Simulation summary

At the r2SCAN+rVV10 level, a P atom (bonded to 5 F, and to O of the surface) of intact adsorbed PF5 on α-cristobalite SiO2(101) with 4.9 single silanols per nm² (coverage 0.61 per nm²) (remark: at best metastable, as a reacted form is lower) shows a smallest bonded P–F distance of 1.55 Å, a largest bond length d(P–F) of 1.62 Å, a P–O bond length to the surface of 1.97 Å and a z coordinate relative to the highest non-hydrogen atom of the slab without adsorbate of 1.8 Å.